hexagonal Ti₆CuTe₂ in P6̄2m, hexagonal; AM05 (remark: doubtful: the average over energy may be far from the value at the Fermi level itself, and can even change the other way); electronic DOS in a window of about ±0.2 eV centered on the Fermi energy 0.713 states/eV per atom
rhombohedral FrNS₃ in R3m, rhombohedral; AM05; electronic DOS in a window of about ±0.2 eV centered on the Fermi energy 0.214 states/eV per atom
monoclinic WMoSiGe₃ in Cm, monoclinic, uniaxial strain ε = -1% along [100]; HSEsol; electronic DOS in a window of about ±0.2 eV centered on the Fermi energy 0.065 states/eV per atom; strain energy 2.061 meV per atom; applied uniaxial stress (σ > 0 for tension) -4.664 GPa
tetragonal Ti₄WRu₃ in P4/mmm, tetragonal; mBEEF; electronic DOS in a window of about ±0.2 eV centered on the Fermi energy 0.518 states/eV per atom
tetragonal Ti₂WIn in P4/mmm, tetragonal; r2SCAN-L; electronic DOS in a window of about ±0.2 eV centered on the Fermi energy 0.635 states/eV per atom; ⟨vF⟩ 3.370 10⁵ m/s
orthorhombic Li₂Al in Cmcm, orthorhombic, at the lattice parameters of Li₂Ga; PBEsol; electronic DOS in a window of about ±0.2 eV centered on the Fermi energy 0.259 states/eV per atom
orthorhombic CaLaAuCu in Amm2, orthorhombic, at the lattice parameters of CaLaPdCu; HSE06; electronic DOS in a window of about ±0.2 eV centered on the Fermi energy 0.604 states/eV per atom; ⟨vF⟩ 3.771 10⁵ m/s
tetragonal NbCo₂Cu in P4/mmm, tetragonal, at the lattice parameters of NbRh₂Cu; LDA (VWN); electronic DOS in a window of about ±0.2 eV centered on the Fermi energy 0.277 states/eV per atom; ⟨vF⟩ 3.402 10⁵ m/s; maximum local spin moment 0.000 μB
hexagonal BaNi₃Li₂ in P6/mmm, hexagonal, at the lattice parameters of BaNi₃Zn₂; HSE06; electronic DOS in a window of about ±0.2 eV centered on the Fermi energy 0.310 states/eV per atom; spin polarisation near the Fermi level -32.46 %; maximum local spin moment 0.220 μB
orthorhombic TiVGe in Pmmn, orthorhombic; optB88-vdW; electronic DOS in a window of about ±0.2 eV centered on the Fermi energy 0.559 states/eV per atom
hexagonal Hf₂S in P6₃/mmc, hexagonal, (0001)-plane biaxial strain: +1.5%; r2SCAN; electronic DOS in a window of about ±0.2 eV centered on the Fermi energy 0.366 states/eV per atom; strain energy 6.350 meV per atom; mean in-plane stress (negative in compression) 3.582 GPa
tetragonal Pb₂CdSnTe₄ in P4mm, tetragonal; LDA; electronic DOS in a window of about ±0.2 eV centered on the Fermi energy 0.172 states/eV per atom
ThSi2-type YSi2 in I41/amd, +0.5% biaxial strain in the (001) plane; rev-vdW-DF2; electronic DOS in a window of about ±0.2 eV centered on the Fermi energy 0.401 states/eV per atom; strain energy 0.381 meV per atom; mean in-plane stress (negative in compression) 0.383 GPa
WTiN in C2/m; HSE06; electronic DOS in a window of about ±0.2 eV centered on the Fermi energy 0.414 states/eV per atom
tetragonal Sn₃Si₇ in I4̄m2, tetragonal; LDA; electronic DOS in a window of about ±0.2 eV centered on the Fermi energy 0.142 states/eV per atom
cubic Nd₃SnN in Pm3̄m, cubic; r2SCAN; electronic DOS in a window of about ±0.2 eV centered on the Fermi energy 1.321 states/eV per atom; spin polarisation near the Fermi level 80.51 %; maximum local spin moment 3.030 μB